First-principles data

monoclinic Ca2La2Ru [No. 10], Fe at the Ru position (Fe_Ru), 1 in 6 / PBEsol / density of states within about 0.4 eV of the Fermi energy 0.978 states/eV per atom